[r2SCAN+rVV10] Mo₂Pb₉S₄ [#164]: V/N = 25.2 Å³/atom
[r²SCAN] AlRhO₃ [#194]: low-frequency dielectric constant = 10.1